Computed values

[r²SCAN] tetragonal MgMn2Pt9 (P4/mmm): net magnetization = 0.74 μ_B/atom
[GGA-PBEsol] tetragonal AlC2Fe6Sn (P4/mmm), P4/mmm order with 67% unlike pairs: density of electronic states g(E) within roughly 0.4 eV on either side of the Fermi level = 1.146 states/eV per atom, spin polarisation of the electronic states near the Fermi level = -12.97 %, maximum local spin moment = 0.166 Bohr magnetons, configurational energy (Fm-3m ordering taken as zero) = -4.384 meV atom⁻¹